Simulation summary

## tetragonal Cd$_2$SiTe$_4$ (I$\bar{4}$2m, no. 121)
r2SCAN meta-GGA results
elastic constant C$_{13}$: 23.08 GPa
elastic constant C$_{33}$: 33.89 GPa
elastic constant C$_{44}$: 19.63 GPa
polycrystalline Poisson's ratio ν (Hill average): 0.293
longitudinal sound velocity v$_l$ (polycrystalline): 2.870 km/s
transverse sound velocity v$_t$ of the polycrystalline aggregate: 1.552 km/s

## tetragonal NpPd$_2$Si$_2$ (I4/mmm, no. 139)
DFT (PBEsol) results
remark: not the ground state
elastic constant C$_{13}$: 131.9 GPa
elastic constant C$_{33}$: 257.3 GPa
elastic constant C$_{44}$: 81.20 GPa
maximum local spin moment: 3.415 μ_B
polycrystalline Poisson's ratio ν (Hill average): 0.341
longitudinal sound velocity v$_l$ (polycrystalline): 4.667 km/s

## AlB2-type NbB$_2$
r2SCAN meta-GGA results
elastic constant C$_{13}$: 190.8 GPa
elastic constant C$_{33}$: 449.1 GPa
elastic constant C$_{44}$: 224.5 GPa
polycrystalline Poisson's ratio ν (Hill average): 0.213
longitudinal sound velocity v$_l$ (polycrystalline): 9.178 km/s
transverse sound velocity v$_t$ of the polycrystalline aggregate: 5.544 km/s

## tetragonal Ta$_2$V (I4/mmm, no. 139)
HSE06 hybrid DFT results
elastic constant C$_{13}$: 164.8 GPa
elastic constant C$_{33}$: 279.5 GPa
elastic constant C$_{44}$: 47.67 GPa
polycrystalline Poisson's ratio ν (Hill average): 0.390
longitudinal sound velocity v$_l$ (polycrystalline): 4.380 km/s
transverse sound velocity v$_t$ of the polycrystalline aggregate: 1.862 km/s

## rhombohedral KYS$_2$ (R$\bar{3}$m, no. 166)
r2SCAN meta-GGA results
elastic constant C$_{13}$: 24.98 GPa
elastic constant C$_{33}$: 77.08 GPa
elastic constant C$_{44}$: 28.88 GPa
polycrystalline Poisson's ratio ν (Hill average): 0.232
longitudinal sound velocity v$_l$ (polycrystalline): 5.353 km/s
transverse sound velocity v$_t$ of the polycrystalline aggregate: 3.164 km/s

## tetragonal TaMnPd$_6$ (P4/mmm, no. 123), under 10 GPa
HSE06 hybrid DFT results
elastic constant C$_{13}$: 181.8 GPa
elastic constant C$_{33}$: 321.8 GPa
elastic constant C$_{44}$: 132.3 GPa
maximum local spin moment: 4.488 μ_B
polycrystalline Poisson's ratio ν (Hill average): 0.302
longitudinal sound velocity v$_l$ (polycrystalline): 5.429 km/s

## CaIn2Pb (P4/mmm)
HSE06 hybrid DFT results
elastic constant C$_{13}$: 30.73 GPa
elastic constant C$_{33}$: 63.63 GPa
elastic constant C$_{44}$: 21.08 GPa
polycrystalline Poisson's ratio ν (Hill average): 0.301
longitudinal sound velocity v$_l$ (polycrystalline): 3.011 km/s
transverse sound velocity v$_t$ of the polycrystalline aggregate: 1.606 km/s

## CuCd2AlTe4 (I-42m)
DFT (PBEsol) results
elastic constant C$_{13}$: 40.94 GPa
elastic constant C$_{33}$: 65.05 GPa
elastic constant C$_{44}$: 24.83 GPa
polycrystalline Poisson's ratio ν (Hill average): 0.331
longitudinal sound velocity v$_l$ (polycrystalline): 3.598 km/s
transverse sound velocity v$_t$ of the polycrystalline aggregate: 1.808 km/s